DFT results

ordered GeTe₀.₂₅Se₀.₇₅(101̄1) surface (No. 156) by DFT-r2SCAN → γ_surf 0.2 J m-2
SnICl (Pca21), (010) surface by r2SCAN+rVV10 → γ_surf 0.2 J m-2